Calculated properties

r²SCAN gives the F_O-H_i associate in cubic yttrium oxide (Ia-3) (charge state 0) (remark: such values missed their lab check, which had only other elements) an initial-state shift in Y 3d core-electron binding energy (ΔCEBE) from its perfect-crystal value, for a single atom 0.5 Å from the defect center of 0.10 eV, an initial-state shift in Y 3d core-electron binding energy (ΔCEBE) from its perfect-crystal value, for a single atom 3.6 Å from the defect center of -0.02 eV, an initial-state shift in Y 3d core-electron binding energy (ΔCEBE) from its perfect-crystal value, for a single atom 3.7 Å from the defect center of 0.32 eV, an initial-state shift in Y 3d core-electron binding energy (ΔCEBE) from its perfect-crystal value, for a single atom 3.8 Å from the defect center of -0.01 eV, an initial-state shift in Y 3d core-electron binding energy (ΔCEBE) from its perfect-crystal value, for a single atom 3.9 Å from the defect center of 0.29 eV and an yttrium 3d initial-state core-level shift (CLS) in binding energy with respect to the pristine crystal, for the one atom with the lower value among 2 inequivalent types 4.0 Å from the center of the defect of -0.05 eV.